Simulation summary

Within TPSS, a (010) slab of AlBN$_2$ (Pmc2$_1$) (15.0 Å thick layer) is found to have a valence band maximum below the vacuum level of 5.19 eV. Within GGA-PBE, the (010) surface of CSi2N4 (P21/m) (4.1 Å film) is found to have a valence band maximum below the vacuum level of 5.52 eV. A (110) slab of SnGeSSe (Pmc2$_1$) (14.6 Å thick layer) was studied in GGA-PBEsol, where its valence band maximum below the vacuum level equals 4.82 eV. Measurements on SnS2 (P-3m1) find an ionisation energy of 6.54 eV. Within GGA-PBEsol, a (110) slab of SnS$_2$ (I$\bar{4}$2d) (9.7 Å thick layer) is found to have a valence band maximum below the vacuum level of 6.46 eV. A (100) slab of β-LiGaO$_2$ (13.5 Å thick layer) was studied in LAK, where its valence band maximum below the vacuum level equals 6.01 eV. A thin film exposing the (110) face of SiO$_2$ (thickness ≈ 11 Å, S substituted for the outermost O) was studied in r²SCAN, where its valence band maximum below the vacuum level equals 7.38 eV. Within PBE0@PBE, a 2D slab of In$_4$Ga$_2$SeS$_5$ (remark: doubtful) is found to have a valence band maximum below the vacuum level of 6.96 eV. A (11$\bar{2}$0) slab of GaAlO$_3$ (R3m) (9.2 Å thick layer) was studied in TPSS, where its valence band maximum below the vacuum level equals 6.77 eV.